[the study of adsorption in HSE06+D4 (starting from r2SCAN's structures)] NiTaP2 [No. 62], (001) slab: COOH adsorption energy (HSE06+D4) = -1.21 eV, E_ads(COOH) − E_ads(HCOO) (HSE06+D4) = 0.27 eV, HCOO adsorption energy (HSE06+D4) = -1.48 eV
[the study of adsorption in HSE06+D4 (starting from r2SCAN's structures)] LiAg3Au3 [Cmmm], (171) surface: COOH adsorption energy (HSE06+D4) = -0.85 eV, HCOO adsorption energy (HSE06+D4) = -1.99 eV, E_ads(COOH) − E_ads(HCOO) (HSE06+D4) = 1.133 eV
[the study of adsorption in HSE06+D4 (starting from r2SCAN's structures)] Cu2PrGe2 [No. 139], (112) slab: COOH adsorption energy (HSE06+D4) = -1.66 eV, HCOO adsorption energy (HSE06+D4) = -2.62 eV, E_ads(COOH) − E_ads(HCOO) (HSE06+D4) = 0.954 eV
[the study of adsorption in HSE06+D4 (starting from r2SCAN's structures)] AlZnAu [No. 216], (111) slab: COOH adsorption energy (HSE06+D4) = -1.27 eV
[the study of adsorption in HSE06+D4 (starting from r2SCAN's structures)] CaAg5Al7 [Imm2], (101) surface: COOH adsorption energy (HSE06+D4) = -1.61 eV
[the study of adsorption in HSE06+D4 (starting from r2SCAN's structures)] Zn6Ni7Ge2 [No. 227], (110) slab: COOH adsorption energy (HSE06+D4) = -1.65 eV, E_ads(COOH) − E_ads(HCOO) (HSE06+D4) = 0.43 eV, HCOO adsorption energy (HSE06+D4) = -2.08 eV
[the study of adsorption in HSE06+D4 (starting from r2SCAN's structures)] Cu4LaSr [No. 47], (102) slab: COOH adsorption energy (HSE06+D4) = -1.74 eV, E_ads(COOH) − E_ads(HCOO) (HSE06+D4) = 1.53 eV, HCOO adsorption energy (HSE06+D4) = -3.27 eV
[the study of adsorption in HSE06+D4 (starting from r2SCAN+rVV10's structures)] Ba3AgSn3 [Imm2], (001) surface: COOH adsorption energy (HSE06+D4) = -1.58 eV